When the etch step (*Ge)2(*SiH)Ge• + C2F6(g) → (*Ge)2(*SiH)GeF + CF3(CF2)(g) (the dangling bond taking F from C2F6) on dimerized Si0.5Ge0.5(100)-(2×1) with all dimer atoms singly capped by hydrogen (A_cell = 1.22 nm²) is calculated with r²SCAN+rVV10 (remark: its k-points omit Γ, so the gap may be too wide; one random arrangement of the alloy), the highest occupied level of the slab relative to the vacuum level before reaction is -4.99 eV, the pre-reaction lowest unoccupied energy level of the slab with respect to vacuum is -4.10 eV and the vacuum-aligned highest occupied level of the product slab, free of gaseous products is -5.38 eV.

We ran r²SCAN on HSE06 geometries on the S_C–V_C center in C (Fd-3m, no. 227) (charge -1, spin 1/2, about D3d symmetry, nucleus: C with 3 C at 1.52 to 1.55 Å and 1 S at 1.97 Å, 1.97 Å from the atom with the most spin, mean of 6 alike) (remark: in a test radical the isotropic part was over 25% off the all-electron value) and found that its ¹³C Fermi contact term a is 52.2 MHz and its dipolar part of the ¹³C hyperfine interaction, (A∥ − A_iso)/2 is 9.16 MHz.

When cubic BN (F-43m) with C on 1.56% of the B sites (1.3×10²¹ cm⁻³) (periodic array of neutral dopants, at the undoped r2SCAN lattice, site symmetry 3m, no spin-orbit coupling) is calculated with TASK on r²SCAN geometries (remark: not checked against measurements), the fraction of the conduction band edge state on carbon is 5.1 % and the minority-spin CBM minus majority-spin CBM is -0.154 eV.

When wurtzite Al0.75Sc0.25N with O on 6.25% of the anion sites and compensating vacancies on 2.08% of the cation sites ((0001) film at +2% biaxial strain, one quasi-random Al35Sc12N45O3 cell, lowest unconstrained path found for polarization reversal in 48 formula units) is calculated with DFT-LDA (remark: not checked against measurements), the switching barrier Eb is 55.8 meV per formula unit.

We ran r²SCAN+rVV10//rev-vdW-DF2 on RhF6 on F/Rh(111) at an F precoverage of 9.9 atoms/nm² (slab cell with a surface area of 1.01 nm²) (remark: the same calculation in rev-vdW-DF2 missed its lab check on clean surfaces; the energy of spin polarization is rev-vdW-DF2's; the slab's lower magnetic state isn't used; may be off by tenths of an eV, from the treatment of spin) and found that its E_ads − E_ads(clean surface), positive if weaker is 1.66 eV.

We ran LAK on r²SCAN geometries on an O atom (bonded to 3 In and 1 Ga; 3.56 Å from the defect) at interstitial H (charge +1; as a hydroxyl; nearest metals In at 2.6 Å, Ga at 2.6 Å, Ga at 2.7 Å, In at 2.9 Å and In at 2.9 Å) in amorphous In-Ga-O with In:Ga = 3:1 (remark: such values missed their lab check; a learned potential made the glass) and found that its C_Q(¹⁷O) is 1.10 MHz.

When Al randomly substituted for Si in CoSi2 (Fm-3m, no. 225) (18% of Si sites, equivalent to 12.1 per 100 total lattice sites) is calculated with LDA on PBEsol geometries, the density of states at the Fermi level is 0.49 states/(eV atom).

We ran RPBE//rev-vdW-DF2 on the transfer of one hydrogen atom from HCOOH* to the surface, leaving COOH*, on Ru(10-15) initially covered with 1.8 Cp rings/nm² (slab cell with a surface area of 1.69 nm²) (remark: any barrier to entering the layer is left out; no saddle, as the path falls straight to the products) and found that its E_max(proposed path) − E(gas-phase reactant) is -0.43 eV.

We ran transition-state theory on HSE06-D3(BJ)//r²SCAN+rVV10 with a CCSD(T) cluster correction on the reaction O-GaEt2* + N2O → O-GaEt(OEt)* + N2 (oxidant's insertion; following O-H* + GaEt3 → O-GaEt2* + C2H6; the grafted Ga is bonded to one O and one OH of the surface) on α-cristobalite SiO2(101) with a single-silanol surface concentration of 4.9 × 10¹⁴ cm⁻² (A_cell = 1.63 nm²) (remark: not checked against measurements) and found that its log10 of the first-order rate constant in s⁻¹ for barrier crossing from the adsorbed state at 300 °C is -4.2 and its log10 of the first-order rate constant in s⁻¹ for barrier crossing from the adsorbed state at 400 °C is -1.7.

We ran r2SCAN meta-GGA on Nb on Ge's site in diamond-cubic Ge (Fd-3m) (in its lowest form at each charge) (remark: one charge would lose its carrier to a band) and found that its E(0/−) - E_VBM is -0.02 eV, its pressure derivative of the (0/-1) level position above the valence-band maximum is 3 meV/GPa and its rate of change with pressure of EC − ET for the (0/-1) level is 43 meV/GPa.

We ran r2SCAN meta-GGA on Pt at the coincidence interface of Mo(110) with Ti-terminated TiN(111) (substituting on the most open Mo site, one solute atom per 0.98 nm², matched at 14:13 surface cells, rotated by 0.8°, TiN strained by 0.2% and -2.7%) (remark: not checked against measurements; an idealized interface, with no sites tried inside the TiN) and found that its energy of the segregated solute minus that of the solute on a substitutional site in bulk Mo is -0.95 eV.

We ran HSE06 hybrid DFT on V_Si near the SiO2/4H-SiC(11-20) interface (distance to interface 1: 2.3 Å, within 4H-SiC, site coordination: 4 C) (remark: one site in one model; the defect moves or rebonds away from this site; its rebonding leaves an atom further out short of a bond; a broken-symmetry spin state; this method missed its lab check) and found that its thermodynamic transition level ε(+1/0) relative to the 4H-SiC valence band maximum is 1.86 eV, its thermodynamic charge-transition level ε(+1/0) below the conduction-band minimum of 4H-SiC is 1.27 eV, its Fermi level above the amorphous SiO2 VBM at which charge states +1 and 0 have equal formation energy is 4.26 eV and its thermodynamic transition level (+1/0), energy below the conduction band minimum of amorphous SiO2 is 3.21 eV.

When the reaction SiF4(g) → SiF3* + F* (dissociative adsorption; SiF3 goes to the Si atom and F to the C atom) at an atom of a step's edge and the lower terrace's nearest (bare Si and bare C) on stepped 4H-SiC(000-1) surface with bilayer steps, H-terminated except at the reaction site (in-plane supercell area 2.62 nm²) is calculated with transition-state theory on rev-vdW-DF2//r²SCAN+rVV10 (remark: r2SCAN+rVV10 missed its lab check on barriers; a barrierless path may exist; a lower path may exist), the log10 of the reaction rate per free site in s⁻¹ from the gas at 1 Torr and 1100 °C is 0.9, the log10 of the reaction rate per free site in s⁻¹ from the gas at 1 Torr and 1350 °C is 1.3 and the log10 of the reaction rate per free site in s⁻¹ from the gas at 1 Torr and 1600 °C is 1.6.

We ran rev-vdW-DF2 on the WSSe/WSSe bilayer (AbA BcB, bottom layer S-W-Se, top layer Se-W-S, both read upward) (2 GPa out-of-plane compression, bottom-to-top site notation, anions capitalized) (remark: not checked against measurements) and found that its out-of-plane potential difference (top minus bottom, in vacuum) is -61.9 mV, its frequency of the shearing vibration between rigid layers is 20.4 cm-1, its layer-breathing mode (LBM) frequency for rigid layers is 36.2 cm-1, its valence band splitting at the K point (top two bands) is 81 meV and its mean on-site electrostatic potential of the top layer with respect to that of the bottom layer is -58.7 mV.

When the Mg_Al–V_O center in rhombohedral LaAlO3 (most stable configuration of each charge state) is calculated with HSE06 hybrid DFT (remark: rough, as the host's stress is far from linear; not checked against measurements), the ΔE^f (q = -1, EF = Ev, hydrostatic, ΔV/V0 = -1.5%) is 90 meV, the ΔE^f (q = -1, EF = Ev, hydrostatic, ΔV/V0 = +1.5%) is -99 meV, the formation energy at +2% (001) biaxial strain relative to the unstrained crystal, charge state -1, Fermi level at the valence band maximum is -326 meV, the E_form(ε = -1%) − E_form(ε = 0), uniaxial σ ∥ [100], q = -1, EF = EV, lowest-energy orientation is -87 meV and the E_form(ε = +1%) − E_form(ε = 0), uniaxial σ ∥ [100], q = -1, EF = EV, lowest-energy orientation is -100 meV.

We ran r²SCAN+rVV10 on a vacuum-separated ZrO2 (100) slab containing 6 cation planes and constructed from the non-centrosymmetric orthorhombic structure (space group Pca2_1) (P along c, 1×2 supercell, clean faces, 1 Ce_Zr per 51 Å² cell, dopants in the subsurface cation layer) (remark: this method missed its lab check; the doped film is only metastable with the dopants in the middle) and found that its E(Ce at site) − E(Ce at mid-film), negative if favorable is -0.063 eV per Ce.

We ran PBE0-D3(BJ) on r²SCAN+rVV10 geometries on the reaction Sn-O + HCl → Sn-Cl + H-O of one molecule with one Sn-O bond in SnO2 glass (at one Sn–O–Sn linkage of 142°, 1.97 Å breaking bond selected for a low-energy final state, target Sn bonded to 5 O, leaving O to 2 Sn) (remark: the same calculation in r2SCAN+rVV10 missed its lab check on reaction energies; a learned potential made the glass; other bonds change too; the search is unsure in glasses with a metal; the molecule falls apart with no barrier; the attacked bond doesn't fully break) and found that its E(product) − E(empty glass) − E(free molecule) is -0.72 eV.

We ran HISS on the point defect Cu_Si in Si2N2O (Cmc2_1, no. 36) (total magnetization (μB): 2 for q = -1, 1 for q = -2) (remark: such values missed their lab check) and found that its Franck–Condon relaxation energy in charge state -1 after a vertical transition from charge state -2 is 0.74 eV, its Huang–Rhys S of the final charge state -1 after a vertical transition at the geometry of charge state -2 is 11, its effective phonon energy ħΩ in charge state -1, along the -1/-2 configuration coordinate is 56 meV, its Franck–Condon relaxation energy in charge state -2 after a vertical transition from charge state -1 is 0.77 eV, its Huang–Rhys S of the final charge state -2 after a vertical transition at the geometry of charge state -1 is 11 and its effective phonon energy ħΩ in charge state -2, along the -1/-2 configuration coordinate is 56 meV.

When the band of the antisymmetric W-F stretch of F bonded to Mo and W (mixed with the Mo-F stretch of F bonded to Mo and W; one mode per cell) at the reacting site after the step WF4* → WF3* + F* (earlier: WF6 dissociates at its bond to F, then the fragment gives F to the face) on bare Mo(110) (1.1 nm² cell) is calculated with DFT (PBEsol) (remark: not checked against measurements; the product may have lower forms), the out-of-plane IR intensity per cell is 0.6 km/mol.

We ran r2SCAN meta-GGA on cleavage on the (10-10) plane of Zr (P63/mmc) (cut between atomic planes 1.87 Å apart) (remark: r2SCAN probably overstates the clean faces' magnetism) and found that its decohesion energy without relaxation at a separation of 1.4 Å beyond the equilibrium interplanar spacing is 2.004 J/m², its decohesion energy without relaxation at a separation of 1.9 Å beyond the equilibrium interplanar spacing is 2.615 J/m², its decohesion energy without relaxation at a separation of 2.6 Å beyond the equilibrium interplanar spacing is 3.160 J/m², its decohesion energy without relaxation at a separation of 3.6 Å beyond the equilibrium interplanar spacing is 3.494 J/m² and its unrelaxed cleavage energy at full separation is 3.617 J/m².

We ran rev-vdW-DF2 on the reaction HfH(Cp)* → Hf(Cp)* + H* on Hf/N-terminated HfN(100) and found that its dTS(Hf-H), breaking bond is 3.40 Å, its absolute value of the transition-state imaginary frequency, frozen slab is 365 cm-1, its transition-state net Bader charge of the adsorbate is -0.22 e and its ZPE correction to the forward barrier is -0.03 eV.

When Sb on Si's site next to Se on Si's site in diamond cubic Si (Fd-3m) (charge 0, spin 1/2, about C3v symmetry, nucleus: Si with 4 Si at 2.34 to 2.36 Å, 5.79 Å from the atom with the most spin, mean of 3 alike) is calculated with PBEsol on HSE06 geometries (remark: probably depends on the cell's size; the isotropic part lacks core polarization), the Fermi-contact hyperfine coupling a for silicon-29 is -21.2 MHz and the ²⁹Si anisotropic hyperfine parameter b (with A∥ = a + 2b) is -0.48 MHz.

When substitutional F at the O site in low-density amorphous InGaZnO4 (ρ = 5.53 g/cm³) (nearest neighbors of the original O atom: Zn (1.82 Å), Ga (1.90 Å), In (2.21 Å), In (2.49 Å), EF = EC, vs. ½F2 and ½O2) is calculated with HSE06 (relaxed in HSE06) (remark: a learned potential made the glass; not checked against measurements; one site in one model), the E_f (q = +1) is -0.01 eV.

When wz-AlN:Ca,Sn with 25% Ca and 25% Sn as percentages of all cation sites (zero external stress, single Al24Ca12Sn12N48 SQS cell, lowest-lying free (unconstrained) switching path found, 48-f.u. cell) is calculated with r²SCAN+rVV10, the V‡ per cation site is 26.44 Å3, the lattice parameter ratio c/a of the transition-state structure is 1.579 and the theoretical band gap (at the transition state) is 1.0 eV.

When an O atom (bonded to 1 In and 2 Ga; 2.64 Å from the defect) at an O vacancy (charge +2; the missing O was bonded to 2 In, 1 Ga and 1 Zn; nearest metals Ga at 1.6 Å, Zn at 1.9 Å, In at 2.5 Å, In at 2.7 Å and In at 3.3 Å) in a-InGaZnO (In:Ga:Zn = 2:1:2) is calculated with LAK on r²SCAN geometries (remark: such values missed their lab check; a learned potential made the glass; includes a lasting rearrangement of the glass), the C_Q(¹⁷O) is 6.38 MHz.

When H2* → 2 H* on aluminum/nickel-terminated NiAl(110) precovered with 14.9 hydrogen atoms per square nanometre (slab cell with a surface area of 0.94 nm²) is calculated with RPBE//rev-vdW-DF2 (remark: the layer rearranges into a higher form than its reference, and a lower one may exist; DFT didn't follow the whole path), the activation energy of the reverse reaction from the separately adsorbed products is 0.45 eV.

We ran PBEsol ΔSCF on r²SCAN geometries on Be on Ga's site next to Hf on Ga's site in beta-Ga2O3 (C2/m) (charge 0, on the Ga site with 6 O at 1.94 to 2.08 Å and the Ga site with 4 O at 1.84 to 1.87 Å, atom: Be with 4 O at 1.63 to 1.74 Å, part of the defect) (remark: such values missed their lab check, which had only other elements) and found that its Be 1s core-level shift with respect to Be_Ga in the -1 charge state is 0.47 eV.

We ran r2SCAN meta-GGA on interstitial Nb diffusion in TiSi (Pnma, no. 62) (setting with b shortest and a longest) and found that its q_Bader(Nb) at the transition state is -0.12 e, its μ(Nb) at the transition state is 0 Bohr magnetons, its relaxation volume at the saddle point is 27.6 Å3, its d_min(Nb-Ti) at the TS is 2.09 Å and its d_min(Nb-Si) at the TS is 2.43 Å.

When an Zr atom dissolved interstitially in amorphous MoN (largest-void insertion with ionic relaxation, mean of the per-site values) is calculated with RPBE on r²SCAN geometries (remark: the same calculation in r2SCAN missed its lab check; a learned potential made the glass; a lower path may be missing; the glass settled further at some sites; some hops don't start from their lowest state; single hops understate the barrier to diffusion), the min Em (single hop) is 1.65 eV and the dissolution energy at the saddle point of the lowest-barrier hop, relative to bulk Zr is -0.35 eV.

When the point defect Mn_Ga in wurtzite GaN (P6_3mc, no. 186) (charge +1, spin 3/2, about Cs symmetry, nucleus: Ga with 4 N at 1.93 to 2.00 Å, 3.21 Å from the atom with the most spin, mean of 2 alike) is calculated with HSE06 hybrid DFT (remark: the isotropic part lacks core polarization), the Fermi contact term for ⁶⁹Ga is 26.3 MHz and the dipolar hyperfine coupling T(⁶⁹Ga) (A∥ = A_iso + 2T) is 1.52 MHz.

We ran r²SCAN+rVV10 on the reaction La-O + H2S → La-SH + H-O of one molecule with one La-O bond in La2Si2O7 glass (at one 2.41 Å bond picked for a low transition state, with the attacked La bonded to 7 O, and the leaving O to 1 Si and 2 La at angles of 97° and 121° to the bond, before the molecule comes) (remark: a learned potential made the glass) and found that its Bader charge on the attacked La atom is 2.23 e and its atoms-in-molecules (AIM) net charge of the leaving oxygen is -1.55 e.

When a dangling bond on a Ga atom bonded to three N, with H added, near the interface of Si3N4 on the polar orientations of GaN (0.6 Å into the GaN from its (0001) gallium-face interface with Si3N4 (interface 1)) is calculated with r2SCAN meta-GGA (remark: one site in one model; a lower structure may be missing; not checked against measurements), the E_pass (vs. H2 molecules, EF at GaN midgap, exothermic if negative) is -0.42 eV.